Simulation summary

Compound, Symmetry, System, Functional, Remark, Result
triclinic magnesium pyroarsenate, #2, -, HSE06, -, calculated smallest direct gap 5.368 eV; median energy of the optical transitions 12.49 eV
monoclinic C8H8Br4, #14, at a pressure of 1.5 GPa, r²SCAN+D3(BJ), without LO-TO splitting, top optical phonon 3132 cm-1
monoclinic chromium monosilicide, #14, -2% uniaxial strain parallel to [100], rSCAN, -, density of states within about 0.2 eV of the Fermi level 0.593 states/eV per atom
trigonal W2V2Se3Te5, #156, -, optB88-vdW, -, density of states within about 0.4 eV of the Fermi level 0.321 states/eV per atom; spin polarisation near the Fermi level -23.69 %; largest spin moment on one atom 1.006 μB
RbH3Cu2S2O10, C2/m, on the lattice of KH3Cu2S2O10, r²SCAN, -, net moment 0.11 μB/atom
tetragonal MgFePd6, #123, -2% biaxial strain parallel to (001), r²SCAN, -, net moment 0.57 μB/atom
orthorhombic ZrNb2C2, #71, -, r²SCAN, -, lattice constant a 3.248 Å; lattice constant b 4.370 Å; lattice constant c 9.977 Å; density 7.061 g/cm³; mean distance to the nearest neighbour 2.211 Å
monoclinic C12H8AgN5O3, #5, -, SOGGA11, doubtful, mean electron mass 3.61 m_e
monoclinic Cs4IrS4, #12, "+3% [100] uniaxial strain, lateral dimensions fixed", HSE06, not the ground state, calculated band gap 0.89 eV
monoclinic K3MgZn2Sb3O12, #5, -, r²SCAN, doubtful, hole mass (harmonic mean over directions) 3.999 m_e
tetragonal Li3BiO4, #121, -, GGA-PBEsol, -, volume 11.9 Å³/atom
trigonal PbNi2Br6, #162, -, HSE06, -, net moment 0.44 μB/atom